{"compound": "the gas-phase dissociation TeH(CF3)⁻ → TeH⁻ + CF3", "method": "ωB97M-V//ωB97X-D3(BJ)", "remark": "not checked against measurements", "E_diss at 0 K [eV]": 0.86}
{"compound": "the gas-phase reaction WO2I → WOI + O", "method": "r2SCAN-D4//PBE0-D3(BJ)", "remark": "not checked against measurements", "enthalpy change for the reaction at 298 K [kJ/mol]": 701.0}
{"compound": "titanium disilicide", "space_group": "Cmcm, orthorhombic", "system": "off-center Pt_Ti", "method": "DFT-r2SCAN", "remark": "not checked against measurements", "formation energy relative to the most stable Pt site in the extreme Ti-rich limit, where a native defect has zero formation energy [eV]": 3.84, "formation energy relative to the most stable Pt site in the extreme Si-rich limit, where a native defect has zero formation energy [eV]": 0.19, "E_f − E_f,min for Pt sites at mid-range chemical potentials [eV]": 2.01}
{"compound": "w-aluminum nitride", "system": "cerium substituting for aluminum, q = +1, w/o free-carrier scattering, directional avg.", "method": "r2SCAN + T-matrix and Boltzmann transport", "remark": "this method missed its lab check on dopants that give free carriers; the defect's scattering is probably a little low", "defect concentration for a 10% reduction in lattice thermal conductivity at room temperature [cm^-3]": 1.5e+18, "defect concentration for a 50% reduction in lattice thermal conductivity at room temperature [cm^-3]": 3.6e+19}
{"compound": "bixbyite indium oxide", "system": "sulfur substituting for oxygen, N↑ − N↓ equivalent to 1 μB at q = +1 and 0 μB at q = 0", "method": "HISS", "remark": "one charge is never the lowest (negative U); the host also self-traps holes; such barriers missed their lab check, and real ones can be far lower", "Marcus barrier for hole capture in charge state 0 [eV]": 0.00}
{"compound": "a-HfO₂ with an OH site density of 6.7 sites/nm²", "system": "reaction [C2H5O]* + Ru(tmm)(CO)3 → [C2H5O]Ru(tmm)(CO)2* + CO (Ru(tmm)(CO)3 = tricarbonyl(trimethylenemethane)ruthenium) at a full inhibitor layer of ethanol (bound by EtOH + OH* → C2H5O* + H2O; 5.9 per nm²), less one molecule per cell,, 1.19 nm² periodic slab, gas held at 10 Pa", "method": "transition-state theory on r2SCAN+rVV10", "remark": "not checked against measurements; a higher saddle may lie on the way; from a constrained structure, not a true saddle; one patch of a glass that a learned potential made; the constraint may raise the top; with estimated vibrations", "log10(r_net / s⁻¹) per site at 150 °C, competing reactions neglected": -32.3, "log10(r_net / s⁻¹) per site at 250 °C, competing reactions neglected": -26.3, "log10(r_net / s⁻¹) per site at 350 °C, competing reactions neglected": -22.1}
{"compound": "crystalline silicon (Fd-3m) with 9.2×10²⁰ cm⁻³ of arsenic impurities occupying 1.85% of the lattice sites", "system": "neutral dopants arranged periodically, fixed undoped r2SCAN cell, without spin-orbit interaction", "method": "TASK on r2SCAN geometries", "remark": "not checked against measurements", "EF − E_CBM of the pure host at equal electron concentration with a homogeneous compensating background charge [eV]": 0.270}
{"compound": "gaseous VOF2⁺", "system": "singlet, cation of: difluorooxovanadium", "method": "ωB97X-D3(BJ)", "q_Hirshfeld(V) [e]": 1.20, "q_Hirshfeld(O) [e]": -0.07, "per-atom F Hirshfeld charge [e]": -0.07}
{"compound": "Al-terminated θ-CuAl2(110) / C54 TiSi2(001) junction", "system": "listed from the bottom up, strained by up to 1.4%, each crystal's close-packed rows turned from the last one's by 1°, with a the shortest axis and c the longest", "method": "DFT-PBEsol", "remark": "the same calculation in r2SCAN missed its lab check; an idealized interface; a lower structure may exist", "work of adhesion (WoA) at the bottom CuAl₂/top TiSi₂ interface [J m⁻²]": 2.75}
{"compound": "Hf", "space_group": "P63/mmc", "system": "Al on Hf's site", "method": "RPBE on r2SCAN geometries", "remark": "not checked against measurements", "Al defect formation energy (reference: elemental bulk Al) [eV]": -0.58}
{"compound": "Ge(100)-(2×1), with one H on each dimer atom", "system": "etch step (*Ge)2(*GeH)GeH + H2(g) → (*Ge)2GeH2 + *GeH2 (H2 breaking the Ge-Ge dimer bond), 1.28 nm² cell", "method": "r2SCAN+rVV10", "ZPE correction to the activation energy from the adsorbed state [eV]": 0.03, "ΔZPE (separated reactants → TS) [eV]": 0.03, "zero-point energy term in the adsorption energy of the pre-reaction complex [eV]": 0.01, "ZPE(product) − ZPE(separated reactants) [eV]": 0.13}
{"compound": "rutile TiO₂ with 2 Al_Ti and 1 V_O per 8-f.u. cell", "system": "lowest-energy configuration found, (100) film under -1% biaxial strain, space group P1", "method": "HSE06 on r2SCAN+rVV10 geometries", "remark": "not checked against measurements", "calculated VBM–CBM gap [eV]": 3.80}
{"compound": "wurtzite-type GaN with lithium substituted on 12.5% and niobium on 12.5% of the cation sites", "system": "cell and ions relaxed to zero stress, single Ga₃₆Li₆Nb₆N₄₈ SQS cell", "method": "r2SCAN+rVV10", "unit-cell volume per cation site [Å^3]": 23.24, "c/a ratio": 1.569, "internal parameter u averaged over the cell": 0.3933}
{"compound": "a-In–Ga–Zn–O with cation ratio In:Ga:Zn = 1:3:6", "system": "Zn atom (neighbours O at 1.94, 1.94, 2.00 and 2.09 Å; nearest metal Zn at 2.79 Å), pristine, quenched model 3", "method": "HSE06 ΔSCF on r2SCAN geometries", "remark": "not checked against measurements; a learned potential made the glass", "Zn 2p core-level binding energy shift relative to the Zn average in the defect-free film [eV]": 0.02}
{"compound": "iridium", "space_group": "Fm3̄m, cubic", "system": "freestanding 3.11-nm-thick (111)-oriented thin film, thickness: 14 atomic layers, adsorbate: O (ordered, top side only), coverage: 7.8 atoms/nm²", "method": "PBEsol on rescaled r2SCAN geometries", "remark": "this method missed its lab check on elements' work functions", "average work function of the top and bottom surfaces [eV]": 5.80}
{"compound": "SiO₂(101) surface (α-cristobalite) bearing 4.9 OH/nm² as single silanols", "system": "reaction O-H* + HfBr4 → O-HfBr3* + HBr (first ligand exchange), 1.63 nm² supercell", "method": "transition-state theory on r2SCAN+rVV10", "remark": "this method missed its lab check on barriers; a lower path may exist", "log10 of the gas-surface reaction rate in s⁻¹ per free site at a reactant gas pressure of 1 Torr and 200 °C": 3.7, "log10 of the gas-surface reaction rate in s⁻¹ per free site at a reactant gas pressure of 1 Torr and 300 °C": 3.0, "log10 of the gas-surface reaction rate in s⁻¹ per free site at a reactant gas pressure of 1 Torr and 400 °C": 2.5, "log10 k (s⁻¹) for barrier crossing from the adsorbed state, 100 °C": 4.2, "log10 k (s⁻¹) for barrier crossing from the adsorbed state, 200 °C": 6.0, "log10 k (s⁻¹) for barrier crossing from the adsorbed state, 300 °C": 7.2}